Calculated properties

Ag2FeGeSe4 in Pmn21 by r2SCAN meta-GGA → mean atomic volume 25 Å3/atom
spinel MgSc2Se4 by r2SCAN meta-GGA → mean atomic volume 25 Å3/atom